Formula  Space group  Method  Remark  Bulk over shear modulus  Longitudinal sound speed [km/s]  Transverse sound speed [km/s]  Mean sound speed [km/s]  Debye temperature [K]  Minimum lattice thermal conductivity [W/(m K)]
aluminium arsenate  Cmmm  r²SCAN  -  1.48  9.36  5.58  6.18  886  2.6
Sc2FeAlC  P4/mmm  r²SCAN  metallic, and in good metals electrons carry most of the heat  1.43  7.42  4.46  4.94  589  1.5
Bi2 Pd3 Sb1  Cmcm  r²SCAN  metallic, and in good metals electrons carry most of the heat  3.97  3.59  1.56  1.76  187  0.48
C12H24N2O6S2V  P1  r²SCAN+rVV10  -  2.26  3.77  1.99  2.23  321  1.0
Ca6 In1 O8  Fm-3m  r²SCAN  metallic, and in good metals electrons carry most of the heat  1.70  7.13  4.09  4.55  555  1.4
LaRhO3  Pnma  r²SCAN  -  3.01  5.99  2.87  3.23  414  1.2
HoNiSn  P-62m  r²SCAN  metallic, and in good metals electrons carry most of the heat  1.76  4.36  2.48  2.76  305  0.72
UFe4P12  Im-3  r²SCAN  -  1.30  7.63  4.70  5.19  646  1.7